compound; space group; case; functional; remark; result
Zr₄PtGa₃; Pmm2; point defect Au_Pt, 1 out of 4; DFT-LDA; -; density of states within about 0.4 eV of the Fermi energy 0.742 states/eV per atom
LiSr₃TaO₆; R3̄c; neutral point defect V_Li, 44-site supercell; DFT (PBEsol); -; "net spin magnetic moment per cell 1 Bohr magnetons; max. atomic spin moment ms 0.104 Bohr magnetons"
MgTiRh₄Zn₂; P4/mmm; point defect Ga_Zn (site 1 of 2), 1 out of 8; r2SCAN meta-GGA; -; density of states within about 0.4 eV of the Fermi energy 0.348 states/eV per atom
HoMn₂Si₂; I4/mmm; (100) slab, 3.8 Å thick layer; r2SCAN meta-GGA; doubtful: the cell isn't fully relaxed; vacuum work function 4.02 eV
Cd2Zn3S3Se2; R3m; -; HSE06 hybrid DFT; -; calculated electronic band gap 1.72 eV
Al₂SSe₂; Imm2; (110) slab, 10.8 Å thick layer; rMS-RPBEl; -; ionisation energy 6.39 eV
Pd₂Au; C2/c; (001) slab, 6.9 Å thick layer; r2SCAN meta-GGA; -; calculated electronic band gap 0.00 eV
Hf₃Cu₆Ga₅; C2/m; neutral point defect V_Ga (8-fold site), supercell size: 28 atoms, reference: pure elements; r2SCAN+SOC; doubtful: it includes the strain energy of another functional's geometry; defect formation enthalpy ΔHf 2.42 eV